Simulation summary

crystal  symmetry  case  method  remark  me* [m_e]
MgV2Cl6  #12  2D form, thickness of 2 layers  r²SCAN+D3(BJ)  not the ground state; doubtful  1.66
In2SnMoO8  Cmmm  -  SCAN+rVV10  -  0.62
Rb2KTaNb2O9  P3m1  -  AM05  -  0.64
TlAsS2  #2  2D form, layer number N = 1  GLLB-SC  -  5.29
ScInGaCrO6  #146  -  DFT-r2SCAN  -  0.45
Cs2Rb2OAt2  #139  -  DFT-r2SCAN  -  0.31
Cs2AuMnBr6  #139  -  DFT-PBEsol  -  0.20
Ca4H2F2BrCl3  #42  -  rVV10  -  0.61
InGa5Se2S4  #8  2D form, layer number N = 1  rVV10  -  0.19
MgCdZnTe3  #8  -  DFT-PBEsol  -  0.11
Y4N2Te3  #12  -  AM05  -  0.51
HfNiGe  #216  -  vdW-DF3-opt2  -  0.63